Simulation summary

Formula & Space group & Case & Functional & Remark & Result \\
\hline
gas-phase reaction SnCl(NH2)3 → SnCl(NH2)2 + NH2 & - & - & ωB97M-V//PBE0-D3(BJ) & not checked against measurements & DH_298 (bond dissociation enthalpy) 306.1 kJ/mol; ΔGr at 298 K and 1 bar 255 kJ/mol; ΔGr at 500 K and 1 bar 219 kJ/mol; ΔGr at 700 K and 1 bar 185 kJ/mol \\
MnCl2 (10-14) surface & - & top Mn atom (originally bonded to 5 Cl), 1.58 nm^2 surface supercell & r2SCAN+rVV10 & - & Bader charge on Mn 1.41 e; bond length from the Mn atom to its nearest bonded surface atom 2.41 Å \\
HCHO* dissociation to CH2* + O* at the (111) surface of copper & - & - & rev-vdW-DF2 & - & dTS(C-O), breaking bond 2.01 Å; rigid-slab imaginary frequency at the first-order saddle point, given as a positive number 417 cm-1; net atomic Bader charges summed over the adsorbate in the transition state -1.01 e; ZPE difference between transition state and initial state -0.08 eV \\
low quartz (SiO2) & - & vacancy on the O sublattice neighboring a H interstitial defect, most favourable atomic arrangement for each defect charge & DD-r2SCAN & not checked against measurements & E(+1/-1) - E_VBM 7.07 eV; rate of change with pressure of ET − EV for the (+1/-1) level 13 meV/GPa; pressure coefficient of the (+1/-1) transition level relative to the conduction band, as depth below the CBM 116 meV/GPa \\
a free-standing (-111) film of 5 cation layers cut from monoclinic (P21/c) Hf0.5Zr0.5O2 & - & Hf and Zr in alternate planes, with 4 HF taken up on each face per 44 Å² cell & r2SCAN+rVV10 & not checked against measurements; sensitive to the arrangement of H & average bond length d_avg of O coordinated to 3 metal atoms at the surface with higher E_vac 2.07 Å; mean net atomic charge from Bader analysis for oxygen bonded to 3 cations at the surface with the higher vacuum energy level -1.28 e; average bond length d_avg of O coordinated to 4 metal atoms at the surface with higher E_vac 2.20 Å; mean net atomic charge from Bader analysis for oxygen bonded to 4 cations at the surface with the higher vacuum energy level -1.34 e; avg. bond length of H2O bound to 1 cation (higher-E_vac face) 2.33 Å; atoms-in-molecules (AIM) charge averaged over H2O species bonded to 1 cation on the face with the higher-lying vacuum level 0.05 e \\
interstitial hydrogen near the interface between amorphous HfO2 and the underlying amorphous Al2O3 & - & 1.9 Å inside a-Al2O3 from interface 2, coordinated by 1 O (q = +1) or 2 Hf (q = -1) & HSE06 & one site in one model; its depth differs with its charge & total spin magnetic moment (q = -1) 0.00 μB; length of the shortest bond formed by the H atom, with Hf, charge state -1 1.975 Å; IAO atomic charge of H for the defect in charge state -1 -0.30 e \\
dissociative (e,2e) ionization of gas-phase Pt(OH) to OH⁺ and neutral Pt & - & - & CCSD(T)//ωB97X-D3(BJ) & not checked against measurements; a ground state's spin is unsure & thermodynamic threshold energy at 0 K 16.00 eV \\
Ta(NH)F* + H* → Ta(NH)* + HF* on the N-terminated ε-TaN(10-11) surface & - & - & rev-vdW-DF2 & a reactant or product has no intact minimum & dTS(Ta-F), breaking bond 3.61 Å; d(F–H) at the transition state for the incipient bond 0.97 Å; rigid-slab imaginary frequency at the first-order saddle point, given as a positive number 44 cm-1; net atomic Bader charges summed over the adsorbate in the transition state 0.28 e; ZPE difference between transition state and initial state -0.01 eV \\
Si0.5Ge0.5(100)-2×1 capped with one F per dimer atom & - & etch step (*Ge)2(*GeF)SiF + HF(g) → (*Ge)2SiF2 + *GeHF (HF breaking the Si-Ge dimer bond), one Si at the site coordinated before the step to F at 1.59 Å and Ge at 2.38, 2.39 and 2.46 Å, 1.22 nm² simulation cell & transition-state theory on HSE06-D3(BJ)//r2SCAN+rVV10 & r2SCAN+rVV10 missed its lab check on barriers; one random arrangement of the alloy & base-10 logarithm of the forward rate per unoccupied site in s⁻¹, from the gas at 1 Torr, 25 °C -14.3; base-10 logarithm of the forward rate per unoccupied site in s⁻¹, from the gas at 1 Torr, 250 °C -6.9; base-10 logarithm of the forward rate per unoccupied site in s⁻¹, from the gas at 1 Torr, 600 °C -2.8; log10 of the rate coefficient in s⁻¹ for crossing the activation barrier from the adsorbed state, 25 °C -9.0; log10 of the rate coefficient in s⁻¹ for crossing the activation barrier from the adsorbed state, 250 °C 0.4; log10 of the rate coefficient in s⁻¹ for crossing the activation barrier from the adsorbed state, 600 °C 5.5 \\
gas-phase dissociation SiBr(NMe2) → SiBr + NMe2 & - & - & r2SCAN-D4//ωB97X-D3(BJ) & not checked against measurements & 0 K bond dissociation energy 3.75 eV \\
gas-phase reaction BiMe2(OtBu) → BiMe2 + OtBu & - & - & a collision-limit estimate on CCSD(T)//PBE0-D3(BJ) & not checked against measurements & upper bound on log10(k∞/s⁻¹) at 200 °C -10.2; upper bound on log10(k∞/s⁻¹) at 300 °C -5.1; upper bound on log10(k∞/s⁻¹) at 400 °C -1.5 \\
gas-phase dissociation SnH2(py)⁺ → SnH2⁺ (as loosely held pieces) + pyridine & - & py: pyridine & ωB97M-V//ωB97X-D3(BJ) & not checked against measurements & ΔE of dissociation at 0 K 1.80 eV \\
the reaction CH3C(CH)CHC(CH3)CH2O* → CH3C(C)CHC(CH3)CH2O* + H* on Ru(10-11) & - & - & rev-vdW-DF2 & - & dTS(C-H), breaking bond 1.61 Å; rigid-slab imaginary frequency at the first-order saddle point, given as a positive number 798 cm-1; net atomic Bader charges summed over the adsorbate in the transition state -1.12 e; ZPE difference between transition state and initial state -0.10 eV \\
dissociation of adsorbed Si2H6 into adsorbed SiH3SiH2 and H on Mo-covered, Si-terminated tetragonal MoSi2(112) (19.4 Mo nm⁻²) & - & cell cross-section 1.24 nm^2 & RPBE//rev-vdW-DF2 & the surface itself rearranges; the layer rearranges into a lower form than its reference; only an estimate, as no saddle converged & TS energy vs. gas-phase reactant -2.65 eV \\
hydroxylated monoclinic ZrO2(001), with 7.5 bridging OH per nm² & - & reaction O-H* + HfCl4 → O-HfCl3* + HCl (first ligand exchange), 1.07 nm² cell & r2SCAN+rVV10 & not checked against measurements & energy of adsorption before reaction, with negative values for bound states -2.75 eV; energy of the separated products relative to the separated reactants -1.59 eV; reaction energy from separated reactants to separated products, best site found -2.08 eV; reaction energy from separated reactants to adsorbed products, before desorption -2.14 eV; desorption energy of the gaseous product 0.55 eV \\
gas-phase DEA channel CuCl(NH3) + e⁻ → CuCl⁻ + NH3 & - & - & CCSD(T)//ωB97X-D3(BJ) & not checked against measurements & thermodynamic threshold energy at 0 K 0.59 eV \\
OH⁻ attack on a GeH(SiH3)(OH)-SiH3 cluster representing SiGe with Ge–Si bond rupture in aqueous medium & - & 1 M etchant, 3 more waters treated explicitly, associative channel & r2SCAN-D4/SMD//B3LYP-D4 & this method missed its lab check & Gibbs free energy of the reactant complex relative to the separated reactants at 25 °C 3.5 kJ/mol; ΔG_TS1 referenced to the separate reactants (Ge–O bond making and H transfer, T = 25 °C) 30.2 kJ/mol; free energy of intermediate 1 (adduct) at 25 °C with respect to the separated reactants 30.2 kJ/mol; Gibbs energy at 25 °C of the second transition state, where the germanium–silicon bond breaks, referenced to infinitely separated reactants 83.0 kJ/mol; ΔG of the second intermediate vs. separated reactants (bond broken, new group bound to the center, 25 °C) 75.8 kJ/mol; Gibbs free energy of TS3 (H transfer) relative to the separated reactants at 25 °C 71.8 kJ/mol \\
monoclinic HfO2 & P21/c & Ir on Hf's site, net spin 0 μB at charge -1 and 1 μB at charge -2 & HSE06 & a lower electronic state was found; one charge is never the lowest (negative U); such energies were too low in their lab check & optical ionization energy (vertical) for electron detrapping from charge -2 4.16 eV \\
c-In2O3 & - & P interstitial defect, at the chemical-potential limit giving the lowest formation energy, Δμ(P) = -1.35 eV (elemental reference) & r2SCAN with HSE06 band edges & a lower state may be missing; an unsure finite-size correction; not checked against measurements & defect formation energy of the +5 charge state for EF at the valence band edge -7.86 eV; defect formation energy of the +4 charge state for EF at the valence band edge -5.78 eV; defect formation energy of the +3 charge state for EF at the valence band edge -3.84 eV; energy of defect formation with the Fermi level at the gap centre -1.35 eV \\
CH2NH adsorbed on Al-terminated Al3Ta(110) & - & - & detailed balance with unit sticking on RPBE//rev-vdW-DF2 & the same calculation in rev-vdW-DF2 missed its lab check on binding energies & log10(kd/s⁻¹) for desorption at 200 °C 10.0; log10(kd/s⁻¹) for desorption at 300 °C 11.4; log10(kd/s⁻¹) for desorption at 400 °C 12.3 \\
initially bare NiSi(010), in the setting Pnma, whose b is the shortest axis, after adsorbing 7.1 F per nm² & - & reaction F(g) → F(surface), 1.13 nm² cell & r2SCAN+rVV10 & not checked against measurements; a rebuilt layer, which a real surface needn't reach; the starting surface has a lower form & mean differential reaction energy over the range from zero to this coverage -5.36 eV \\
a-In–Ga–Zn–O with cation ratio In:Ga:Zn = 4:1:1 & - & O atom (bonded to 2 In and 1 Ga at 1.90 to 2.19 Å), pristine, quenched model 2 & HSE06 on r2SCAN geometries & such values missed their lab check; a learned potential made the glass & C_Q(¹⁷O) 4.70 MHz \\
Mn single atom + V_Se(top) + V_Se(bottom), same column, in free-standing 1H-MoSe2 monolayer & - & - & RPBE on r2SCAN+rVV10 geometries & the same calculation in r2SCAN+rVV10 missed its lab check; the top is a crossing of two electronic states & transition-state energy for penetration relative to the free atom -0.33 eV; energy difference between the penetration transition state and an adatom on the pristine sheet, positive if the transition state is higher -0.16 eV \\
NiAl & Pm-3m & vacancy-mediated migration of Ti, substitutional on the Al site, paired with an Al vacancy, chemical potentials limited by the elemental phases or spontaneous vacancy formation, competing compounds neglected & PBEsol on r2SCAN geometries & the same calculation in r2SCAN missed its lab check; an upper bound; diffusion in real samples may be far faster & activation energy for diffusion including vacancy formation in the nickel-rich limit 2.75 eV; activation energy for diffusion including vacancy formation in the aluminum-rich limit 3.86 eV \\
SiO2 on biaxially strained Si0.75Ge0.25(001) (in-plane lattice constant of Si) & - & Si dangling bond (backed by two Si and one Ge, a centre of the Pb family) near the interface, 0.9 Å into the Si0.75Ge0.25 from interface 1, total charge -1, reaction: Si-H + H in a bond of the channel → bare Si + H2 & HSE06 & one path at one site in one model; the bonds that change differ from those named; this method missed its lab check & energy of the initial state relative to the neutral dangling bond alone, H2 in the gas and an electron at the conduction edge of Si0.75Ge0.25 -0.24 eV; energy of the transition state relative to the neutral dangling bond alone, H2 in the gas and an electron at the conduction edge of Si0.75Ge0.25 0.69 eV \\
β-Si3N4(0001) with 6.0 NH2 and 6.0 NH per nm² & - & N atom (in H7HfIN3Si; bonded to H, Si and Hf) of the adsorbed product of the step Hf-N-H* + SiH2I2 → Hf-N-SiH2I* + HI (earlier: HfCl4 binds at N-H and loses Cl as HCl, then NH3 replaces the grafted group's Cl with NH2, releasing HCl (three times)), coverage 0.67 per nm² & r2SCAN ΔSCF on r2SCAN+rVV10 geometries & its lab check passed, but had no case like this; the product may have lower forms & N 1s XPS peak position on a binding-energy scale zeroed at the adsorbate-free surface's vacuum level and calibrated with one measured line 400.87 eV; ΔEB(N 1s) relative to the substrate line 0.45 eV; N 1s BE shift from the substrate line (initial-state part only) 0.19 eV; final-state term of ΔEB(N 1s) relative to the substrate peak 0.26 eV \\
amorphous H12Si108 (a-Si:H, 10 at.% H) & - & reaction Si-H + H2 → Si-H + H2 of one molecule with one Si-H bond, at one 1.49 Å bond picked for a low transition state, with the attacked Si bonded to 2 H and 2 Si, and the leaving H to 1 Si, in the product & r2SCAN+rVV10 & a learned potential made the glass & net charge on the attacked Si by Bader partitioning 1.45 e; Bader charge on the attacking H atom of the molecule -0.65 e \\
Si(100)-(2×1), with one H on each dimer atom & - & etch step (*Si)2(*SiH)SiH + H2(g) → (*Si)2SiH2 + *SiH2 (H2 breaking the Si-Si dimer bond), 1.18 nm² cell & r2SCAN+rVV10 & this method missed its lab check on barriers & activation energy Ea, referenced to the adsorbed state 2.53 eV; energy of the TS referenced to the separated reactants 2.50 eV; barrier height for the reverse reaction 2.71 eV; maximum energy climb along the reaction path, from any state to a later one 2.53 eV \\
gas-phase dissociative ionization e⁻ + Ru(allyl)Br(CO)2 → Ru(allyl)(CO)2⁺ + Br + 2 e⁻ & - & - & r2SCAN-D4//ωB97X-D3(BJ) & not checked against measurements & thermodynamic threshold energy at 0 K 10.10 eV \\
N(CH3)2 transfer from Al(N(CH3)2)3I* to the Al-terminated Al3Ti(110) surface to give Al(N(CH3)2)2I* and N(CH3)2* & - & - & optB88-vdW//rev-vdW-DF2 & this method puts whole depositions too far uphill & reaction energy with each species adsorbed separately -0.95 eV \\
wurtzite GaN & P6_3mc & In substitutional on Ga, charge q = 0, n_def = 1×10²⁰ cm⁻³ & PBEsol (partly with r2SCAN force constants) + T-matrix and Boltzmann transport & the same calculation in r2SCAN missed its lab check & average phonon-defect scattering rate at 1 THz due to the mass difference only 0.022 ns⁻¹; average phonon-defect scattering rate at 1.5 THz due to the mass difference only 0.12 ns⁻¹; average phonon-defect scattering rate at 2 THz due to the mass difference only 0.46 ns⁻¹; average phonon-defect scattering rate at 3 THz due to the mass difference only 4.5 ns⁻¹; average phonon-defect scattering rate at 4 THz due to the mass difference only 35 ns⁻¹; average phonon-defect scattering rate at 6 THz due to the mass difference only 18 ns⁻¹ \\
the Σ3 (7 7 -11)/(-5 -5 13)[1-10] asymmetric tilt grain boundary in fcc Rh & - & - & GGA-PBEsol & not checked against measurements & separation energy 4.41 J/m² \\